{"formula": "hexagonal ordered GaSe0.5S0.5", "sg": "P-6m2", "xc": "r2SCAN+D3(BJ)", "lowest q = 0 optical phonon frequency ν_opt (minus sign if imaginary) [cm-1]": 20.44}
{"formula": "tetragonal WPt4Cu3", "sg": "I4/mmm", "xc": "PET-OMat-S (machine-learned potential)", "lowest q = 0 optical phonon frequency ν_opt (minus sign if imaginary) [cm-1]": 75.14}
{"formula": "UCdO4", "sg": "R-3m", "case": "+1.5% biaxial strain in the (0001) plane", "xc": "DFT-PBEsol", "lowest q = 0 optical phonon frequency ν_opt (minus sign if imaginary) [cm-1]": 88.48, "direction-averaged optical dielectric constant": 7.232, "zero-frequency electronic refractive index (directional average)": 2.689, "extraordinary minus ordinary refractive index": -0.244}
{"formula": "MgTaOs2", "sg": "P4/mmm", "xc": "PBEsol+SOC", "lowest q = 0 optical phonon frequency ν_opt (minus sign if imaginary) [cm-1]": 119.4}
{"formula": "tetragonal YLuAl2O6", "sg": "P4/mmm", "xc": "SevenNet-l3i5 (machine-learned potential)", "lowest q = 0 optical phonon frequency ν_opt (minus sign if imaginary) [cm-1]": -266.1}
{"formula": "triclinic C4H12Br6O4Ta2", "sg": "P-1", "xc": "HSE06+D3(BJ)", "lowest q = 0 optical phonon frequency ν_opt (minus sign if imaginary) [cm-1]": 27.92}
{"formula": "tetragonal TiW2Al5", "sg": "P4/mmm", "xc": "EAM (force field)", "lowest q = 0 optical phonon frequency ν_opt (minus sign if imaginary) [cm-1]": 65.38}
{"formula": "Mg2Y2MnS6", "sg": "C2/m", "xc": "MACE-MPA-0 (machine-learned potential)", "lowest q = 0 optical phonon frequency ν_opt (minus sign if imaginary) [cm-1]": -64.49}
{"formula": "C12H4I4Se2S4", "sg": "P-1", "xc": "rVV10", "lowest q = 0 optical phonon frequency ν_opt (minus sign if imaginary) [cm-1]": 39.38}
{"formula": "monoclinic Cd6SSe2Te3", "sg": "Pm", "xc": "PET-OMAD-S (machine-learned potential)", "lowest q = 0 optical phonon frequency ν_opt (minus sign if imaginary) [cm-1]": 24.48}
{"formula": "monoclinic MnAg2", "sg": "C2/m", "xc": "SevenNet-0 (machine-learned potential)", "lowest q = 0 optical phonon frequency ν_opt (minus sign if imaginary) [cm-1]": 63.13}
{"formula": "rhombohedral Li6MoO6", "sg": "R-3", "xc": "DFT-PBEsol", "lowest q = 0 optical phonon frequency ν_opt (minus sign if imaginary) [cm-1]": 189.6, "direction-averaged optical dielectric constant": 3.978, "zero-frequency electronic refractive index (directional average)": 1.994, "extraordinary minus ordinary refractive index": -0.026}